tetragonal SrAg9Al2 intermetallic (I41/amd, tetragonal) | DFT (r2SCAN) | mass per unit volume 8.06 g/cc | formation energy with respect to competing phases 22 meV atom⁻¹ | cohesive energy 3.02 eV/atom | DOS(EF) 0.32 per eV per atom
Hf4IrAg (P4/mmm) | DFT (r2SCAN) | mass per unit volume 14.30 g/cc | formation energy with respect to competing phases 53 meV atom⁻¹ | cohesive energy 6.31 eV/atom | DOS(EF) 0.51 per eV per atom
orthorhombic barium zinc silicide Ba4ZnSi3 (Amm2, orthorhombic) | DFT (r2SCAN) | mass per unit volume 4.39 g/cc | formation energy with respect to competing phases 40 meV atom⁻¹ | DOS(EF) 0.44 per eV per atom
hexagonal aluminum titanium vanadium nitride AlTi2V2N3 (P63/mmc, hexagonal) | DFT (r2SCAN) | mass per unit volume 5.14 g/cc | formation energy with respect to competing phases 11 meV atom⁻¹ | cohesive energy 6.01 eV/atom | DOS(EF) 0.25 per eV per atom
Ti2Cr4Si5 (Ibam) | DFT (r2SCAN) | mass per unit volume 5.28 g/cc | formation energy with respect to competing phases -42 meV atom⁻¹ | cohesive energy 4.72 eV/atom | DOS(EF) 0.56 per eV per atom
triclinic Li4Fe3Ti3Sb2O16 (P1, triclinic) | r²SCAN+U | mass per unit volume 4.64 g/cc | formation energy with respect to competing phases 58 meV atom⁻¹
olivine-type cadmium orthogermanate | r²SCAN+rVV10 | mass per unit volume 6.31 g/cc | formation energy with respect to competing phases -19 meV atom⁻¹ | cohesive energy 4.20 eV/atom; vs measured: density 6.4 g/cm³ (olivine, direct density measurement)
tetragonal Ag2ZnGeTe4 (I-4, tetragonal) | DFT (r2SCAN) | mass per unit volume 5.87 g/cc | formation energy with respect to competing phases -11 meV atom⁻¹ | cohesive energy 2.74 eV/atom
tetragonal Ni2MnGa intermetallic (I4/mmm, tetragonal) | DFT (r2SCAN) | mass per unit volume 8.38 g/cc | formation energy with respect to competing phases -38 meV atom⁻¹ | cohesive energy 4.23 eV/atom | DOS(EF) 0.35 per eV per atom; vs measured: Ni2MnGa (L21, Fm-3m): density 8.09 g/cm³ (powder, X-ray density from cell 5.835 A, X-ray diffraction)
trigonal AgZnAl intermetallic (P3m1, trigonal) | DFT (r2SCAN) | mass per unit volume 7.01 g/cc | formation energy with respect to competing phases 36 meV atom⁻¹ | cohesive energy 2.64 eV/atom | DOS(EF) 0.29 per eV per atom
rhombohedral NH4Fe(SO4)2 (R3, rhombohedral) | r²SCAN+U+rVV10 | mass per unit volume 2.80 g/cc | formation energy with respect to competing phases -23 meV atom⁻¹; vs measured: NH4Fe(SO4)2 (phase not stated): density 2.49 g/cm³ (295 K, hexagonal)
monoclinic silver cadmium indium sulfide AgCdInS3 (Cm, monoclinic) | r²SCAN+rVV10 | mass per unit volume 4.86 g/cc | formation energy with respect to competing phases 20 meV atom⁻¹ | cohesive energy 3.34 eV/atom
monoclinic HfB2O5 (P21/c, monoclinic) | DFT (r2SCAN) | mass per unit volume 6.85 g/cc | formation energy with respect to competing phases -24 meV atom⁻¹ | cohesive energy 7.16 eV/atom
orthorhombic Co3RuGa4 intermetallic (Pmmm, orthorhombic) | DFT (r2SCAN) | mass per unit volume 9.46 g/cc | formation energy with respect to competing phases 28 meV atom⁻¹ | cohesive energy 4.21 eV/atom | DOS(EF) 0.25 per eV per atom
Nb5Ni4P4 (I4/m) | DFT (r2SCAN) | mass per unit volume 7.90 g/cc | formation energy with respect to competing phases -49 meV atom⁻¹ | cohesive energy 5.87 eV/atom | DOS(EF) 0.41 per eV per atom
tetragonal tantalum molybdenum nitride TaMoN (P4/nmm, tetragonal) | DFT (r2SCAN) | mass per unit volume 13.06 g/cc | formation energy with respect to competing phases 19 meV atom⁻¹ | cohesive energy 7.01 eV/atom | DOS(EF) 0.23 per eV per atom
tetragonal LiCu2AsS4 (I-42m, tetragonal) | DFT (r2SCAN) | mass per unit volume 3.72 g/cc | formation energy with respect to competing phases 12 meV atom⁻¹ | cohesive energy 3.52 eV/atom
tetragonal copper cadmium aluminum telluride CuCd2AlTe4 (I-42m, tetragonal) | r²SCAN+rVV10 | mass per unit volume 5.60 g/cc | formation energy with respect to competing phases 14 meV atom⁻¹ | cohesive energy 3.01 eV/atom
L10 MnPd (P4/mmm, tetragonal) | r²SCAN+rVV10 | mass per unit volume 9.22 g/cc | formation energy with respect to competing phases -80 meV atom⁻¹ | cohesive energy 4.49 eV/atom | DOS(EF) 0.11 per eV per atom
L21 ScPd2Al, no spin | DFT (r2SCAN) | mass per unit volume 7.37 g/cc | DOS(EF) 0.466 per eV per atom
TeBr (C2/m) | optB86b-vdW | mass per unit volume 5.26 g/cc | formation energy with respect to competing phases 7 meV atom⁻¹
RbNa2P (Pmmn) | r²SCAN+rVV10 | mass per unit volume 2.30 g/cc | formation energy with respect to competing phases 13 meV atom⁻¹ | cohesive energy 2.07 eV/atom
tetragonal hafnium vanadium germanide HfVGe (I4/mmm, tetragonal) | DFT (r2SCAN) | mass per unit volume 10.06 g/cc | formation energy with respect to competing phases -71 meV atom⁻¹ | cohesive energy 5.66 eV/atom | DOS(EF) 0.33 per eV per atom
hexagonal zinc molybdenum nitride ZnMoN2 (P63mc, hexagonal) | DFT (r2SCAN) | mass per unit volume 7.49 g/cc | formation energy with respect to competing phases 8 meV atom⁻¹ | cohesive energy 4.60 eV/atom
monoclinic gold monoselenide (AuSe) (C2/m, monoclinic) | DFT (r2SCAN) | mass per unit volume 9.14 g/cc | formation energy with respect to competing phases -91 meV atom⁻¹ | cohesive energy 3.09 eV/atom
tetragonal magnesium tantalum nitride MgTaN2 (I41/amd, tetragonal) | DFT (r2SCAN) | mass per unit volume 9.53 g/cc | formation energy with respect to competing phases 72 meV atom⁻¹ | cohesive energy 6.10 eV/atom | DOS(EF) 0.20 per eV per atom
triclinic indium selenide InSe3 (P1, triclinic) | r²SCAN+rVV10 | mass per unit volume 5.05 g/cc | formation energy with respect to competing phases 63 meV atom⁻¹ | cohesive energy 3.05 eV/atom
hexagonal calcium hexaluminate (CaAl12O19) (P63/mmc, hexagonal) | DFT (r2SCAN) | mass per unit volume 3.79 g/cc | formation energy with respect to competing phases 3 meV atom⁻¹ | cohesive energy 6.41 eV/atom; vs measured: density 3.78 g/cm³ (theoretical density)
triclinic bismuth tungsten oxide Bi17W3O34 (P1, triclinic) | r²SCAN+U+rVV10 | mass per unit volume 9.07 g/cc | formation energy with respect to competing phases 57 meV atom⁻¹
tetragonal Ba2Ca2Sb2O (I4/mmm, tetragonal) | r²SCAN+rVV10 | mass per unit volume 4.86 g/cc | formation energy with respect to competing phases -50 meV atom⁻¹ | cohesive energy 4.39 eV/atom
monoclinic nickel gallium arsenide Ni2GaAs (P21/c, monoclinic) | DFT (r2SCAN) | mass per unit volume 8.11 g/cc | formation energy with respect to competing phases 26 meV atom⁻¹ | cohesive energy 4.09 eV/atom | DOS(EF) 0.31 per eV per atom
NaCl-type lutetium monotelluride | DFT (r2SCAN) | mass per unit volume 9.21 g/cc | cohesive energy 4.53 eV/atom | DOS(EF) 0.54 per eV per atom